[PBEsol+DMFT] Pd3Co2In2 [C2/m], -1.5% biaxial strain in the (100) plane: largest persistent d-electron local moment in the paramagnet = 1.224 μ_B, maximum equal-time d-shell moment = 1.719 μ_B, mass enhancement factor = 3.594
[HSE06+D3(BJ)] C10H8Cl2CuI2N2 [P-1]: calculated bandgap = 2.98 eV
[PET-MAD-S 1.6 (machine-learned potential)] AgCd2GaTe4 [Pm]: lowest zone-centre optic mode frequency (negative when imaginary) = 15.42 cm-1
[PBEsol] WOs2Ga [P4/mmm]: bulk modulus B0 = 313 GPa
[rev-vdW-DF2] Sc3AlN4 [Cmmm] (remark: doubtful: it includes the strain energy of another functional's geometry): energy difference ΔE with respect to the P21/m ordered configuration = 16.42 meV/atom
[PBEsol] MnCo4Pt [P2/m]: minimum first-shell distance around Co = 2.393 angstrom, longest Co bond length in the first coordination shell = 2.626 angstrom
[SevenNet-l3i5 (machine-learned potential)] Fe2RhCo2NiGa2 [P-4m2]: bulk modulus B0 = 190 GPa
[SevenNet-l3i5 (machine-learned potential)] Cu2InGaSe2Te2 [C2]: volume per atom = 26.7 Å3/atom
[mBEEF] Fe5Al2 [R-3m]: magnetic moment per atom = 1.62 Bohr magnetons per atom
[HSE06] stannite-type Ag2ZnSnS4, P = 3 GPa: a = 5.413 angstrom, lattice parameter c = 12.09 angstrom, crystal density = 4.952 g/cm³, average nearest-neighbor distance ⟨dNN⟩ = 2.387 angstrom, minimum first-shell distance around Sn = 2.392 angstrom, longest Sn bond length in the first coordination shell = 2.392 angstrom [measured: Ag2ZnSnS4 (pirquitasite, I-4) at ambient pressure: density 4.822 g/cm³ (calculated from X-ray cell, X-ray diffraction); Ag2ZnSnS4 (pirquitasite, stannite type, I-42m) at ambient pressure: a = 5.786, c = 10.829 Å]
[PBEsol] TlSe-type InGaSe2 [I4/mcm], starting from the I4cm structure: volume per atom = 24.8 Å3/atom
[GFN1-xTB (tight binding)] AgCl3 [R-3m]: bulk modulus B0 = 35 GPa
[HSE06] Pt2Al3 [P-3m1], shear strain of +0.75% between the [0001] and [1-100] directions: calculated bandgap = 0.00 eV
[r2SCAN] MgHg4Zn2S7 [Imm2]: volume per atom = 23.6 Å3/atom
[r2SCAN] Au2Cr2O7 [C2/m]: crystal density = 6.174 g/cm³, average nearest-neighbor distance ⟨dNN⟩ = 1.757 angstrom, a = 8.248 angstrom, cell length b = 9.084 angstrom, lattice parameter c = 4.647 angstrom, β (conventional cell) = 109.6 deg
[PBEsol] Y2ScAlN4 [Cmmm]: crystal density = 5.116 g/cm³, average nearest-neighbor distance ⟨dNN⟩ = 2.222 angstrom, a = 6.504 angstrom, cell length b = 9.401 angstrom, lattice parameter c = 3.246 angstrom, mean distance d_avg of the 6 nearest atoms from the Al site = 2.291 angstrom
[MACE-MPA-0 (machine-learned potential)] Ti2AlO [P63/mmc]: formation enthalpy = -1.53 eV/atom
[PBEsol+DMFT] Cu3NiTe4 [P-43m]: calculated bandgap = 0.00 eV
[SOGGA] CoNiPd2 [P-6m2]: density of states within about 0.2 eV of the Fermi energy = 1.383 states/eV per atom, spin polarisation near the Fermi level = -77.35 %, maximum atom-resolved spin moment = 1.928 μ_B
[BEEF-vdW] CaZrSeO6 [P312]: formation enthalpy = -2.10 eV/atom
[r2SCAN+D3(BJ)] C7H3F2As [P21/m]: electron effective mass m* = 2.81 m₀
[r2SCAN+D4] C10H24P2O4 [C2/m]: electron effective mass m* = 1.96 m₀
[PBEsol] BaNdPt4 [F-43m]: magnetic moment per atom = 0.56 Bohr magnetons per atom
[HSE06] AlInCr2O8 [P-3m1] (remark: doubtful): electron effective mass m* = 1.50 m₀